Computed values

- ilmenite-type ZnTiO$_3$ [R$\bar{3}$]: r2SCAN+U+rVV10 calculated band-gap energy 3.6 eV; vs observed: band gap = 3.1 eV
- In3GaBi4 [P-43m]: r2SCAN+rVV10 net spin moment 0.0 μ_B/atom
- Ag2CdZn3Ga2S8 [P1]: Boltzmann equation in r2SCAN+rVV10 relative coherence contribution to the lattice thermal conductivity at 300 K (dispersion-corrected r2SCAN) 4.16 %, κ$_L$,max/κ$_L$,min at 300 K (r2SCAN, BTE) 1.14, smallest principal value of the lattice thermal conductivity tensor at 300 K from the Boltzmann transport equation with r²SCAN 2.73 W m-1 K-1, mean phonon Γ/ω (r2SCAN+vdW, 300 K) 1.8 %, average lattice thermal conductivity at 300 K from the Boltzmann transport equation with r2SCAN 2.92 W m-1 K-1
- trigonal Au$_2$InGaO$_4$ [P$\bar{3}$m1]: hybrid DFT (HSE06) atomic volume 13 Å³/atom
- beta-Cu$_2$V$_2$O$_7$: r2SCAN+U phonon mean free path at 50% cumulative lattice thermal conductivity at 300 K (BTE, r2SCAN+U) 3.4 nm, r2SCAN+U BTE 4ph share of heat-carrying phonon scattering at T = 300 K 35.0 %
- (10$\bar{1}$4) rhombohedral La$_2$SnTe surface [R$\bar{3}$m]: DFT (r2SCAN) work function 3.6 eV
- Cu2Sb-type MnAlGe [P4/nmm], (111) surface: DFT (r2SCAN) surface energy σ 1.2 J/m2
- InGa7As8 [F-43m]: r2SCAN+rVV10 theoretical density 5.38 g/cm^3, energy above the lowest-energy combination of other phases 15 meV per atom, cohesive energy per atom 3.44 eV per atom